Compound; Space group; Theory; Result; measured
La2Ir4ZnGe3; P-4m2; DFT-r2SCAN; "mean net atomic charge of La from Bader analysis 1.65 e; mean net atomic charge of Ir from Bader analysis -1.09 e; mean net atomic charge of Zn from Bader analysis 0.35 e; mean net atomic charge of Ge from Bader analysis 0.24 e"; -
La5In; Cmmm; DFT-r2SCAN; "stiffness coefficient c11 50.5 GPa; stiffness coefficient c12 15.8 GPa; stiffness coefficient c13 25.4 GPa; stiffness coefficient c22 37.4 GPa; stiffness coefficient c23 20.7 GPa; stiffness coefficient c33 45.0 GPa"; -
KCdSbCl6; P312; r2SCAN+rVV10; "main component Vzz of the EFG tensor at K -0.182 ×10²¹ V/m²; quadrupole asymmetry parameter for potassium 0.00; absolute value of the nuclear quadrupole coupling constant of potassium 0.265 MHz; frequency of the uppermost K NQR line 0.133 MHz; main component Vzz of the EFG tensor at Cd 0.32 ×10²¹ V/m²; quadrupole asymmetry parameter for cadmium 0.00"; -
Y3In3TiS8; R-3m; r2SCAN+rVV10; "imaginary part of the dielectric constant due to interband transitions at 3 eV 5.3; imaginary part of the dielectric constant due to interband transitions at 5 eV 11"; -
Ca3Mg7Sn4; C2/m; DFT-r2SCAN; "CIELAB lightness L* 79; a* (CIELAB colour) 1; b* (CIELAB color) -3; metric chroma C*ab 3"; -
Ba2MgAgZn2; Ibam; DFT-r2SCAN; "stiffness coefficient c11 32.8 GPa; stiffness coefficient c12 20.1 GPa; stiffness coefficient c13 23.8 GPa; stiffness coefficient c22 29.4 GPa; stiffness coefficient c23 18.5 GPa; stiffness coefficient c33 31.4 GPa"; -
CuAg2Au2Zn; Pmc21; DFT-r2SCAN; ⟨ε2^inter⟩ (800–2500 nm) 55; -
Tl3RuBr7; P1; r2SCAN+rVV10; effective mass of electrons 2.10 m_e; -
Au2SnBi; Pmmn; r2SCAN+rVV10; "main component Vzz of the EFG tensor at Sn 3.11 ×10²¹ V/m²; quadrupole asymmetry parameter for tin 0.24; main component Vzz of the EFG tensor at Bi 7.80 ×10²¹ V/m²; quadrupole asymmetry parameter for bismuth 0.93; absolute value of the nuclear quadrupole coupling constant of bismuth 79.6 MHz; frequency of the uppermost Bi NQR line 12.3 MHz"; -
Na2AgCdCl5; Cmc21; r2SCAN+rVV10; energy spacing of the two uppermost valence bands 0.00 eV; -
HfZr2NiRh2Al3; Amm2; DFT-r2SCAN; "wavelength at the reflectance minimum 660 nm; reflectance at the dip 55 %"; -
type-IV clathrate Si; P6/mmm; DFT-HSE06; calculated Eg 1.68 eV; Si (adamantine, Fd-3m): band gap 1.12 eV (300 K)
CsRhP2S7; C2; r2SCAN+rVV10; "Cs 5p orbital occupancy per atom 6.0; normalized first moment of the occupied Cs 5p projected density of states about the VBM -7.68 eV; Rh 4d orbital occupancy per atom 7.9; normalized first moment of the occupied Rh 4d projected density of states about the VBM -2.35 eV; P 3p orbital occupancy per atom 2.8; S 3p orbital occupancy per atom 4.5"; -
Rb2BaPaS4; P2/m; r2SCAN+rVV10 shifted to the HSE06 gap; "n(589 nm) nearly ⊥ ab 2.06; refractive index along the b axis at 589 nm 2.16; 589 nm refractive index along an indicatrix axis inclined at 8° to a 2.30"; -
SrHg2Sn2; C2/m; DFT-r2SCAN; "imaginary part of the dielectric constant due to interband transitions at 3 eV 15; imaginary part of the dielectric constant due to interband transitions at 5 eV 4.1"; -
KMnAlO4; P2/m; DFT-HSE06; calculated Eg 4.09 eV; -